First-principles data

crystal & symmetry & method & remark & result \\
\hline
MgAg2Al & P4/mmm & r2SCAN & - & silver 4d density of states at the Fermi energy per eV per silver atom 0.030; aluminum 3p density of states at the Fermi energy per eV per aluminum atom 0.27 \\
Ag$_{3}$FeO$_{4}$ & I-42m & r²SCAN+U & - & Ag 4d orbital occupancy per atom 9.7; Ag 4d-band center vs. E$_{F}$ (occupied states) -2.68 eV; Fe 3d orbital occupancy per atom 5.7; Fe 3d-band center vs. E$_{F}$ (occupied states) -5.49 eV; O 2p orbital occupancy per atom 5.1; O 2p-band center vs. E$_{F}$ (occupied states) -3.43 eV \\
LiAuI$_{2}$ & R-3m & r²SCAN+rVV10 & - & volume 33 Å3/atom \\
Cs$_{3}$Hg$_{2}$Cl$_{2}$F$_{5}$ & I4/mmm & r²SCAN+rVV10 & - & enthalpy of formation -2.2 eV per atom \\
Fe(BF4)3 & P63/m & HSE06 & - & max abs(m) in Fe atomic spheres 4.21 Bohr magnetons \\
La2TiCuAs2O2 & P-4m2 & r2SCAN & metallic, and in good metals electrons carry most of the heat & B/G ratio 1.89; longitudinal sound velocity 4.81 km s⁻¹; transverse sound velocity 2.68 km s⁻¹; mean sound speed 2.98 km s⁻¹; Debye temp. 333 K; minimum phonon thermal conductivity 0.80 W/(m K) \\
TiTeO$_{3}$F$_{2}$ & P2$_{1}$/m & HSE06 & - & calculated min. direct gap 4.44 eV; calculated E$_{g}$ (with SOC) 4.42 eV; calculated lowest direct bandgap including spin-orbit interaction 4.43 eV \\
RbPbTaS$_{4}$ & P2$_{1}$/m & r²SCAN with spin–orbit coupling & - & valence-band spin splitting 0.00 meV; VB spin-splitting coefficient α 0.00 eV Å; spin splitting Δ$_{CB}$ 0.00 meV; CB spin-splitting coefficient α 0.00 eV Å \\
Sr$_{2}$C$_{2}$I & P-1 & r²SCAN+rVV10 & - & average imaginary part of the interband relative permittivity (800–2500 nm) 5.5 \\
Na$_{5}$Ti$_{2}$F$_{13}$ & C2/m & HSE06 & - & calculated E$_{gap}$ 6.2 eV \\
SrZn$_{2}$In$_{2}$ & I4/mmm & r2SCAN & - & unscreened plasma frequency 6.13 eV; √⟨v_F²⟩ 9.64 ×10⁵ m/s; bulk resistivity × electron mean free path 12.9 ×10⁻¹⁶ Ω m²; minimum plasma frequency 5.64 eV; largest intraband plasma frequency 6.36 eV; ρλ product along the best axis 12.1 ×10⁻¹⁶ Ω m² \\
Hf$_{4}$Ir$_{7}$Ge$_{6}$ & Im-3m & r2SCAN & - & DOS at the Fermi level (SOC included) 0.20 per eV per atom \\
quadruple perovskite Cu$_{3}$CdFe$_{4}$O$_{12}$ & - & r²SCAN+U & - & mean atoms-in-molecules (AIM) basin volume for Cu 8.8 Å^3; mean atoms-in-molecules (AIM) basin volume for Cd 13.2 Å^3; mean atoms-in-molecules (AIM) basin volume for Fe 7.1 Å^3; mean atoms-in-molecules (AIM) basin volume for O 10.8 Å^3 \\
ZrPt2Zn3 & P6/mmm & r2SCAN & - & elastic constant C$_{11}$ 259 GPa; elastic constant C$_{12}$ 126 GPa; elastic constant C$_{13}$ 105 GPa; elastic constant C$_{33}$ 307 GPa; elastic constant C$_{44}$ 53.9 GPa \\
Pd5AgSi & P4/mmm & r2SCAN & - & ε$_{2}$ at 0.5 eV excluding the intraband (Drude) term 39; ε$_{2}$ at 0.75 eV excluding the intraband (Drude) term 42; ε$_{2}$ at 1 eV excluding the intraband (Drude) term 33; ε$_{2}$ at 1.25 eV excluding the intraband (Drude) term 26; ε$_{2}$ at 1.5 eV excluding the intraband (Drude) term 24; ε$_{2}$ at 2 eV excluding the intraband (Drude) term 17 \\
Sc$_{5}$Ga$_{2}$Ge & I4/mcm & r2SCAN & - & (ρλ)_max (worst transport axis) 33.8 ×10⁻¹⁶ Ω m²; spin polarization P of the electric current 11 % \\
Ba4Bi3 & I-43d & r²SCAN+rVV10 & - & mean Bader charge on barium atoms 1.23 e; mean Bader charge on bismuth atoms -1.65 e \\
Y$_{4}$PuSe$_{5}$ & Immm & r2SCAN & - & DOS at the Fermi level (SOC included) 0.58 per eV per atom \\
Hf3SnB & Cmcm & r2SCAN & - & incompressibility 132 GPa \\
Ti$_{2}$Pd$_{2}$Pt$_{5}$ & C2/m & r2SCAN & - & ε$_{2}$ at 3 eV excluding the intraband (Drude) term 25; ε$_{2}$ at 5 eV excluding the intraband (Drude) term 6.9 \\
MgPtGe & Pnma & r2SCAN & - & platinum 5d density of states at the Fermi energy per eV per platinum atom 0.20; germanium 4s density of states at the Fermi energy per eV per germanium atom 0.058; germanium 4p density of states at the Fermi energy per eV per germanium atom 0.39 \\
Gd$_{2}$Pd$_{2}$Cd & P4/mbm & r2SCAN & - & mean Bader charge on gadolinium atoms 1.51 e; mean Bader charge on palladium atoms -1.29 e; mean Bader charge on cadmium atoms -0.44 e \\
LaYPd$_{2}$Ga$_{2}$ & P-3m1 & r2SCAN & - & Pd 4d orbital occupancy per atom 9.2; Pd 4d-band center vs. E$_{F}$ (occupied states) -3.32 eV; Ga 4s orbital occupancy per atom 1.2; Ga 4s-band center vs. E$_{F}$ (occupied states) -6.38 eV; Ga 4p orbital occupancy per atom 2.2; Ga 4p-band center vs. E$_{F}$ (occupied states) -2.12 eV \\
CsRbCd$_{2}$F$_{6}$ & P4/mmm & r2SCAN & - & F 2p orbital occupancy per atom 5.8; occupied F 2p band center relative to the valence band maximum -1.88 eV \\
Rb$_{3}$PuBr$_{6}$ & P2$_{1}$/c & r²SCAN+U & - & total magnetic moment per atom 0.5 μB per atom \\
PtTi$_{3}$S$_{8}$ & R-3m & r²SCAN+rVV10 shifted to the HSE06 gap & - & calculated blueshift of the absorption onset from the bandgap 0.00 eV; optical absorption edge at 10 μm⁻¹ (direct transitions only) 1.33 eV; α$_{direct}$ at λ = 589 nm 19 per μm; limiting efficiency of a 0.5-micrometre-thick solar cell based on the direct absorption spectrum 25.6 % \\
Sc$_{6}$SnTe$_{5}$ & C2/m & r²SCAN+rVV10 & - & DOS at the Fermi level (SOC included) 0.58 per eV per atom \\
K$_{2}$LiGdCl$_{6}$ & Fm-3m & r²SCAN+rVV10 & - & energy above the convex hull 62 meV/atom; cohesive energy per atom 3.97 eV per atom; theoretical density 2.82 g/cc \\
Fe$_{2}$PdPt$_{9}$ & P4/mmm & r2SCAN & - & iron 3d density of states at the Fermi energy per eV per iron atom 0.37; palladium 4d density of states at the Fermi energy per eV per palladium atom 0.63; platinum 5d density of states at the Fermi energy per eV per platinum atom 0.73 \\
Ba$_{3}$Pd$_{4}$Si$_{4}$ & Immm & r2SCAN & - & real part ε$_{1}$ of the complex permittivity for 633 nm light -5.4; imaginary part of the relative permittivity at 633 nm 10 \\
WFe$_{4}$Ir & F-43m & r2SCAN & - & W atomic magnetic moment μ(W) -0.73 Bohr magnetons; Fe atomic magnetic moment μ(Fe) 2.51 Bohr magnetons; Ir atomic magnetic moment μ(Ir) 0.33 Bohr magnetons \\
SrLa2In6 & P6/mmm & r2SCAN & - & In 5p orbital occupancy per atom 2.2; In 5p-band center vs. E$_{F}$ (occupied states) -2.41 eV \\